Calculated properties

rock-salt lead selenide, O replacing Se (O_{Se}) | DD-RSH-CAM | minimum O–Pb interatomic distance in charge state 0 2.27 Å | O off-site displacement, q = 0 0.82 Å